[DFT-PBE] PdNiGe (P4/nmm, tetragonal), iron dopant on a palladium site, 12.5% Fe substitution: unit cell dimension a = 3.623 Å, lattice parameter c = 6.289 Å, average bond length at the dopant site (13 nearest neighbors) = 2.837 Å, relative variation of the volume per atom = -1.026 %
[PBE+D3(BJ)] BiSbS3 (R3m), sheet, 1 layer: avg. NN distance r_NN = 2.736 Å, thickness t measured between outermost atomic centres = 6.577 Å, unit cell dimension a = 3.938 Å